DFT results

Calculations on TiWO4 (Cmmm, No. 65) (+0.75% biaxial strain in the (001) plane) with PBE yield a cell volume per atom of 11.2 Å3/atom.

With MACE-MPA-0+D3(BJ) (machine-learned potential), we obtain for SnMg4SiO8 (F-43m, No. 216) a softest optical mode frequency at q = 0 (negative if unstable) of 167.2 1/cm.